Computed values

| Formula | Symmetry | Case | Functional | Result |
|---|---|---|---|---|
| AlSb (aluminium antimonide) | - | temperature: 900, carriers: electrons, doping: 19 | DFT (r2SCAN) | electron POP scattering rate at 900 K (undoped crystal) 37.7 per ps; electron DP constant 2.3 eV; clamped-ion permittivity ε_∞ used for AMSET transport calculations 10.2; AMSET input static dielectric constant ε_0 11.5; effective polar phonon energy 41 meV; P-wave modulus M as provided to AMSET 99 GPa |
| SnGa4Sb2Te | I-42m | - | AMSET without the carriers' screening of phonons (r2SCAN's bands fitted to HSE06's, with spin-orbit coupling) | electron POP scattering rate at 900 K (undoped crystal) 14.2 per ps; ratio of POP to total scattering rate for electrons in the pristine crystal at T = 900 K 68 % |
| AlCdSbTe | R3m | temperature: 900, carriers: electrons, doping: 19 | DFT (r2SCAN) | electron POP scattering rate at 900 K (undoped crystal) 76.7 per ps; electron DP constant 5.0 eV; clamped-ion permittivity ε_∞ used for AMSET transport calculations 9.0 |